Calculated properties

AuCoV4C2 (P-6m2) by DFT (r2SCAN) => density of states at the Fermi level with spin-orbit coupling 0.70 per eV per atom
RuB (P63/mmc) by DFT (r2SCAN) => average Bader volume of Ru 13.0 Å3, average Bader volume of B 7.3 Å3